Simulation summary

SevenNet-l3i5 (machine-learned potential) gives SrPdMg [P-6m2] a shear modulus (VRH average) of 9.69 GPa, a Young's modulus (Voigt–Reuss–Hill average) of 26.76 GPa, an elastic tensor component C11 of 59.88 GPa, an elastic tensor component C12 of 48.51 GPa, an elastic tensor component C13 of 28.03 GPa and an elastic tensor component C33 of 36.19 GPa.

DFT-PBEsol predicts that triclinic Br2CaF2Sr [P-1, no. 2] has a shear modulus (VRH average) of 9.79 GPa, a Young's modulus (Voigt–Reuss–Hill average) of 26.13 GPa, a Poisson's ratio ν_H in the Hill approximation of 0.335, an isotropic aggregate V_P of 3.325 km/s and a speed of sound (shear waves, polycrystal) of 1.658 km/s.

SevenNet-l3i5 (machine-learned potential) predicts that trigonal Hf2PZr2 [P-3m1, no. 164] has a shear modulus (VRH average) of 30.32 GPa, a Young's modulus (Voigt–Reuss–Hill average) of 83.25 GPa, an elastic tensor component C11 of 124.9 GPa, an elastic tensor component C12 of 79.98 GPa, an elastic tensor component C13 of 107.6 GPa and an elastic tensor component C33 of 205.1 GPa.

DFT-PBEsol gives tetragonal Ge2HfTe2Ti [P4mm, no. 99] a shear modulus (VRH average) of 68.44 GPa, a Young's modulus (Voigt–Reuss–Hill average) of 167.8 GPa, an elastic tensor component C11 of 171.4 GPa, an elastic tensor component C12 of 74.31 GPa, an elastic tensor component C13 of 66.91 GPa and an elastic tensor component C33 of 160.5 GPa.

MACE-MPA-0 (machine-learned potential) predicts that Al2CO [P-4m2] has a shear modulus (VRH average) of 92.76 GPa, a Young's modulus (Voigt–Reuss–Hill average) of 236.2 GPa, an elastic tensor component C11 of 346.2 GPa, an elastic tensor component C12 of 89.39 GPa, an elastic tensor component C13 of 122.4 GPa and an elastic tensor component C33 of 223.4 GPa.

PET-OMat-S (machine-learned potential) gives Ba2Ni3Ga [Pmm2] a shear modulus (VRH average) of 19.22 GPa, a Young's modulus (Voigt–Reuss–Hill average) of 50.87 GPa, a Poisson's ratio ν_H in the Hill approximation of 0.323, an isotropic aggregate V_P of 3.488 km/s, a speed of sound (shear waves, polycrystal) of 1.784 km/s and an elastic Debye temperature θ_D of 206.7 K.

MACE-MPA-0 (machine-learned potential) predicts that monoclinic Ag2BiSbSe4 [P2/m, no. 10] has a shear modulus (VRH average) of 15.64 GPa, a Young's modulus (Voigt–Reuss–Hill average) of 42.71 GPa, a Poisson's ratio ν_H in the Hill approximation of 0.365, an isotropic aggregate V_P of 3.198 km/s, a speed of sound (shear waves, polycrystal) of 1.474 km/s and an elastic Debye temperature θ_D of 169.4 K.

DFT-PBEsol gives monoclinic CdPbSe4Sn2 [C2/m, no. 12] a shear modulus (VRH average) of 23.53 GPa, a Young's modulus (Voigt–Reuss–Hill average) of 61.98 GPa, a Poisson's ratio ν_H in the Hill approximation of 0.317, an isotropic aggregate V_P of 3.545 km/s and a speed of sound (shear waves, polycrystal) of 1.836 km/s.

PET-OMat-S (machine-learned potential) gives rhombohedral RhSc2Zn3 [R-3m, no. 166] a shear modulus (VRH average) of 44.52 GPa, a Young's modulus (Voigt–Reuss–Hill average) of 116.7 GPa, an elastic tensor component C11 of 153.1 GPa, an elastic tensor component C12 of 81.07 GPa, an elastic tensor component C13 of 68.09 GPa and an elastic tensor component C33 of 183.9 GPa.

DFT-PBEsol predicts that tetragonal BiCa4ISe2 [I4/mmm, no. 139] has a shear modulus (VRH average) of 25.33 GPa, a Young's modulus (Voigt–Reuss–Hill average) of 62.68 GPa, an elastic tensor component C11 of 96.22 GPa, an elastic tensor component C12 of 13.92 GPa and an elastic tensor component C13 of 13.68 GPa.

MACE-MPA-0 (machine-learned potential) predicts that monoclinic K2Li2O4Pt [C2/m, no. 12] has a shear modulus (VRH average) of 31.38 GPa, a Young's modulus (Voigt–Reuss–Hill average) of 81.00 GPa, a Poisson's ratio ν_H in the Hill approximation of 0.291, an isotropic aggregate V_P of 4.567 km/s, a speed of sound (shear waves, polycrystal) of 2.480 km/s and an elastic Debye temperature θ_D of 353.1 K.

PET-MAD-S 1.6 (machine-learned potential) predicts that orthorhombic AuLi2Zr [Pmm2, no. 25] (remark: doubtful: it relaxed to a cell whose proportions differ from the given one's by over 8%) has a shear modulus (VRH average) of 23.59 GPa, a Young's modulus (Voigt–Reuss–Hill average) of 60.19 GPa, a Poisson's ratio ν_H in the Hill approximation of 0.276, an isotropic aggregate V_P of 3.339 km/s, a speed of sound (shear waves, polycrystal) of 1.858 km/s and an elastic Debye temperature θ_D of 233.5 K.